Calculated properties

Formula	Symmetry	Case	Method	Result
Ca$_2$Ni$_3$As$_4$	P4mm	As-site Pb (5-fold site), sublattice concentration 1/16	HSE06	density of states within about 0.4 eV of the Fermi level 0.336 states/eV per atom
Hf$_4$O	Pm$\bar{3}$m	Hf-site Ti (14-fold site), sublattice concentration 1/32	optB88-vdW	density of states within about 0.4 eV of the Fermi level 0.765 states/eV per atom
La$_2$Pt$_4$GaAl$_3$	P$\bar{4}$m2	-	revTPSS	density of states within about 0.4 eV of the Fermi level 0.699 states/eV per atom
Hf$_3$VS$_8$	P2/m	-	r2SCAN+D3(BJ)	density of states within about 0.4 eV of the Fermi level 0.239 states/eV per atom; spin polarisation near the Fermi level 73.66 %; largest spin moment on one atom 1.227 μB